DFT results

According to r²SCAN, a neutral vanadium vacancy ($\mathrm{Vac_{V}}$) (site 4 of 7) in Pd$_3$V$_{13}$ in Amm2, no. 38 (32-atom simulation cell, V-rich chemical potentials) has a defect formation energy of 2.96 eV.

At the PBEsol level, a neutral Si vacancy (VSi) (site 5 of 6) in C$_2$Ge$_2$Si$_3$Sn in Pm, no. 6 (pure-element reservoirs, 32-atom supercell) shows a defect formation energy of 2.39 eV.